{"compound": "Ir7Os", "space_group": "No. 225", "method": "MS0", "density of states within about 0.2 eV of the Fermi level [states/eV per atom]": 0.787}
{"compound": "B4Nb3", "space_group": "No. 71", "method": "DFT-HSE06", "density of states within about 0.2 eV of the Fermi level [states/eV per atom]": 0.238}
{"compound": "platinum", "space_group": "No. 63", "method": "LDA (VWN)", "density of states within about 0.2 eV of the Fermi level [states/eV per atom]": 1.776, "mean Fermi velocity [10⁵ m/s]": 3.952}
{"compound": "Al5InPt", "space_group": "No. 123", "method": "DFT-HSE06", "remark": "doubtful: the k-mesh, or the interpolation on it, may be too coarse", "density of states within about 0.2 eV of the Fermi level [states/eV per atom]": 0.332}
{"compound": "TiMo2Si2C5", "space_group": "R3m", "method": "DFT-HSE06", "density of states within about 0.2 eV of the Fermi level [states/eV per atom]": 0.335}
{"compound": "CaMg6Y", "space_group": "No. 123", "method": "DFT-HSE06", "density of states within about 0.2 eV of the Fermi level [states/eV per atom]": 0.564}
{"compound": "ordered Ge0.1Sn0.9", "space_group": "No. 160", "system": "+3% (0001) biaxial strain, out-of-plane dimension fixed", "method": "mBEEF", "density of states within about 0.2 eV of the Fermi level [states/eV per atom]": 0.081}
{"compound": "2H-vanadium(IV) telluride", "method": "r²SCAN+D3(BJ)", "density of states within about 0.2 eV of the Fermi level [states/eV per atom]": 0.155, "spin polarisation near the Fermi level [%]": 63.92, "largest spin moment on one atom [μB]": 1.263}